CdI2-type GeI2 (+0.75% isotropic strain within the (0001) plane) was studied in r²SCAN+rVV10, where its elastic strain energy equals 0.637 meV atom⁻¹ and its direction-averaged in-plane stress σ_ip (positive for tension) equals 0.374 GPa. GeSi5 in P3m1 (-2.25% biaxial strain in the (0001) plane, other dimensions held) was studied in GFN1-xTB (tight binding), where its elastic strain energy equals 15.54 meV atom⁻¹ and its direction-averaged in-plane stress σ_ip (positive for tension) equals -5.251 GPa.